Calculated properties

Calculations on cubic HfFe4P12 (space group Im-3, No. 204) with DFT-r2SCAN yield a reflectance (450 nm) of 46 %, a reflectance (550 nm) of 45 %, a reflectance (633 nm) of 47 % and a reflectance (650 nm) of 47 %.
With r2SCAN+rVV10, we obtain for ScTlPo2 (space group R-3m) a field gradient Vzz (Sc) of -0.49 ×10²¹ V/m², a field gradient's asymmetry (Sc) of 0.00, a quadrupole coupling size (Sc) of 2.63 MHz, a highest NQR line (Sc) of 0.563 MHz, a field gradient Vzz (Tl) of -4.43 ×10²¹ V/m² and a field gradient's asymmetry (Tl) of 0.00.
With r2SCAN+rVV10, we obtain for Si3PH9 (space group P21/c) an elastic constant (C44) of 6.1 GPa, an elastic constant (C55) of 5.0 GPa, an elastic constant (C66) of 4.9 GPa, an elastic constant (C15) of 0.4 GPa, an elastic constant (C25) of -0.8 GPa and an elastic constant (C35) of 1.8 GPa.
Calculations on tetragonal SrPt4Si4 (space group I4/m, No. 87) with DFT-r2SCAN yield a mean Bader charge (Sr) of 1.49 e, a mean Bader charge (Pt) of -1.58 e and a mean Bader charge (Si) of 1.21 e.
With DFT-r2SCAN, we obtain for hexagonal YMg15 (space group P-6m2, No. 187) a nearest neighbours (Mg–Mg) of 3.13 Å and a nearest neighbours (Y–Mg) of 3.23 Å.
With DFT-r2SCAN, we obtain for cubic ZrRuPtZn (space group F-43m, No. 216) a plasma frequency of 2.39 eV, a rms Fermi velocity of 6.05 ×10⁵ m/s and a resistivity times mean free path of 54.3 ×10⁻¹⁶ Ω m².
Calculations on rhombohedral Y3MgAu4 (space group R-3m, No. 166) with DFT-r2SCAN yield a resistivity times mean free path along worst axis of 19.6 ×10⁻¹⁶ Ω m².
With DFT-HSE06, we obtain for tetragonal K4NaCuO2Se (space group P4/mmm, No. 123) a theoretical least direct gap of 2.62 eV and a theoretical band gap with spin-orbit coupling of 2.51 eV.
Calculations on tetragonal Ti5Ni4In (space group P4/m, No. 83) with DFT-r2SCAN yield a shear modulus of 51.1 GPa, a Young's modulus of 138 GPa, a Poisson ratio of 0.35, a density of 6.73 g/cm³, a hydrostatic bulk modulus of 154 GPa and a universal anisotropy index of 0.24.
Calculations on monoclinic TmCuW2O8 (space group P2/c, No. 13) with DFT-r2SCAN yield an electrons per atom (filled shells, O 2p) of 4.9 and a band centre from the valence band top (filled shells, O 2p) of -5.17 eV.
Calculations on monoclinic FeZrBr6 (space group C2/c, No. 15) with r2SCAN+U+rVV10 yield a mean Bader basin volume (Fe) of 11.8 Å³, a mean Bader basin volume (Zr) of 12.6 Å³ and a mean Bader basin volume (Br) of 35.0 Å³.
Calculations on GaTi8N4 (space group I4/m) with DFT-r2SCAN yield a states at the Fermi level per eV per atom of its element (Ga 4s) of 0.010, a states at the Fermi level per eV per atom of its element (Ga 4p) of 0.080, a states at the Fermi level per eV per atom of its element (Ti 3d) of 0.74 and a states at the Fermi level per eV per atom of its element (N 2p) of 0.059.
Calculations on tetragonal CaNi4Ge6 (space group I-42m, No. 121) with DFT-r2SCAN yield a colour CIELAB (L*) of 79, a colour CIELAB (a*) of -1, a colour CIELAB (b*) of -1 and a colour CIELAB (C*) of 1.
Calculations on hexagonal BaRh6Ge3Si (space group P-6m2, No. 187) with DFT-r2SCAN yield a permittivity at 633 nm (ε1) of 0.50 and a permittivity at 633 nm (ε2) of 25.
With DFT-r2SCAN, we obtain for hexagonal Ti6SiSb2 (space group P-62m, No. 189) a resistivity times mean free path along worst axis of 49.0 ×10⁻¹⁶ Ω m².
Calculations on NaTlNiCl6 (space group P-31c) with r2SCAN+U+rVV10 yield an other spins edge below the valence band top of 0.11 eV and an other spins edge above the conduction band bottom of 0.04 eV.
Calculations on monoclinic Sr3CaIr (space group C2/c, No. 15) with r2SCAN+rVV10 yield a plasma frequency of 2.54 eV, a rms Fermi velocity of 4.33 ×10⁵ m/s, a resistivity times mean free path of 34.3 ×10⁻¹⁶ Ω m², a lowest plasma frequency of 2.22 eV, a highest plasma frequency of 3.00 eV and a resistivity times mean free path along best axis of 25.2 ×10⁻¹⁶ Ω m².
Calculations on BiAl2BO6 (space group C2/c) with DFT-r2SCAN yield a gap slope with pressure of 10.8 meV/GPa, a theoretical gap slope with log volume of -1.31 eV and a hydrostatic bulk modulus of 122 GPa.
With DFT-r2SCAN, we obtain for tetragonal TaNb14Al (space group P4/mmm, No. 123) a volume of 18 Å³ per atom.
Calculations on 119Sn Mössbauer spectroscopy of triclinic RbCeSn2Br8 (space group P-1, No. 2) with DFT-r2SCAN yield an isomer shift against CaSnO3 or SnO2 (Sn) of 3.91 mm/s, a quadrupole splitting (Sn) of 1.07 mm/s, a field gradient Vzz (Sn) of -12.7 ×10²¹ V/m² and a field gradient's asymmetry (Sn) of 0.24.
Calculations on orthorhombic Y2PdSn (space group Amm2, No. 38) with DFT-r2SCAN yield a unscreened plasma energy of free electrons of 2.86 eV, a least unscreened plasma energy over polarisations of 1.48 eV, a lowest plasmon of 12.92 eV, a sunlight absorbed by an opaque piece of 48 %, a daylight through a 10 nm film of 29 % and a width of hyperbolic range of 0.15 eV.
Calculations on triclinic La5NiRe3O16 (space group P-1, No. 2) with r2SCAN+U yield a site moments (Ni) of 1.69 μB.
With r2SCAN+rVV10, we obtain for trigonal ordered WTe0.5SeS0.5 (space group P3m1, No. 156) an energy above hull of 54 meV/atom, a cohesive energy of 5.14 eV/atom, a density of 8.99 g/cm³ and a formation energy with spin-orbit coupling of -0.485 eV/atom.
With DFT-r2SCAN, we obtain for zirconium thallium carbide MAX phase a field gradient Vzz (Zr) of 4.62 ×10²¹ V/m², a field gradient's asymmetry (Zr) of 0.00, a quadrupole coupling size (Zr) of 19.7 MHz, a highest NQR line (Zr) of 5.90 MHz, a field gradient Vzz (Tl) of -65.9 ×10²¹ V/m² and a field gradient's asymmetry (Tl) of 0.00.